Computed values

Within r²SCAN, the Ni4 Pd1(110) surface [I4/mmm] (9.0 Å thick layer) is found to have a surface energy σ of 2.13 J/m2. The (010) surface of P4N6O [Pnnm] (10.3 Å film) was studied in r²SCAN+D3(BJ)-ATM, where its surface energy σ equals 1.30 J/m2. the Ga1 Hf1 Sc2(110) surface [P4/mmm] (9.0 Å thick layer) was studied in PBEsol+SOC (remark: doubtful: it includes the strain energy of another functional's geometry), where its surface energy σ equals 1.44 J/m2. Within HSE06, the Mo5 Ta4 Ti1(110) surface [P4/mmm] (6.8 Å thick layer) (remark: doubtful: it includes the strain energy of another functional's geometry) is found to have a surface energy σ of 2.90 J/m2.